Calculated properties

r²SCAN gives fluorite-type SmH2 an E_f of -0.77 eV atom⁻¹. Measurements on it find a formation enthalpy of -48.2 kcal/mol (from dissociation pressures).

r²SCAN predicts that Np2SnGe2 [#127] has an E_f of -0.54 eV atom⁻¹.

r²SCAN+rVV10 predicts that Au2TcCl6 [#2] has an E_f of -0.66 eV atom⁻¹.

r²SCAN+U+rVV10 gives NaCaMnF6 [P21] an E_f of -3.31 eV atom⁻¹.